hybrid DFT (HSE06) run on GaN (gallium mononitride), defect pair of an As-on-N substitution and a Fe-on-Ga substitution (As(N)–Fe(Ga)), charge +1, spin 2, about C3v symmetry, nucleus: As with 1 Fe at 2.30 Å and 3 Ga at 2.32 Å, part of the defect, 2.3 Å from the atom with the most spin (remark: may be spin-contaminated; the isotropic part lacks core polarization; in a test radical the isotropic part was over 25% off the all-electron value) finished: arsenic-75 hyperfine tensor eigenvalue with the smallest absolute value = -33.1 MHz, ⁷⁵As A-tensor principal value (second largest in magnitude) = 48.5 MHz, arsenic-75 hyperfine tensor eigenvalue with the largest absolute value = 48.5 MHz
hybrid DFT (HSE06) run on GaAs (gallium monoarsenide), Au-on-Ga substitution (Au(Ga)), charge 0, spin 1, about C3v symmetry, nucleus: As with 4 Ga at 2.45 to 2.47 Å, 6.19 Å from the atom with the most spin, mean of 6 alike (remark: the ground state is unsure; sensitive to the k-mesh; the isotropic part lacks core polarization; in a test radical the isotropic part was over 25% off the all-electron value) finished: arsenic-75 hyperfine tensor eigenvalue with the smallest absolute value = 2.84 MHz, ⁷⁵As A-tensor principal value (second largest in magnitude) = 3.29 MHz, arsenic-75 hyperfine tensor eigenvalue with the largest absolute value = 28.3 MHz